First-principles data

gas-phase formation of Y(C₂H₅)Cl₂ and Zn(C₂H₅)Cl from YCl₃ and Zn(C₂H₅)₂ via ligand exchange by PW6B95-D3(BJ)//ωB97X-D3(BJ) (remark: not checked against measurements) => reaction enthalpy at 298 K 58.6 kJ/mol
silicon (100) surface (2×1) whose dimers each carry one hydrogen atom and one OH group, with all the groups on the same side of the row, N atom (in a molecule with no bond to the surface; bonded to 2 C and Hf; one of 3 alike) of intact adsorbed HfCp(NMe2)3, surface concentration Γ = 0.85 nm⁻² by PBEsol ΔSCF on r2SCAN+rVV10 geometries (remark: not checked against measurements; the surface is metastable, as it has a lower form) => core-level N 1s binding-energy shift (relative to N bonded to 2 C and Hf in gaseous HfCp(NMe2)3, a mean over 3 such atoms) 0.03 eV